{"compound": "trigonal Zn₂Au₂LaBa", "space_group": "P3̄m1", "method": "HSE06", "bulk modulus [GPa]": 50}
{"compound": "trigonal AlGa₂PSb₂", "space_group": "P3m1", "system": "+1.5% uniaxial strain along [1-100]", "method": "r²SCAN", "volume [Å³ per atom]": 26.3}
{"compound": "monoclinic Zn₂YLaCa₂", "space_group": "Pm", "method": "GGA-PBEsol", "remark": "doubtful: it relaxed to a cell whose proportions differ from the given one's by over 8%", "volume [Å³ per atom]": 28.0}
{"compound": "cubic SnZn₂Ca", "space_group": "Fm3̄m", "method": "BEEF-vdW", "remark": "without LO-TO splitting", "highest zone-center phonon [cm⁻¹]": 163}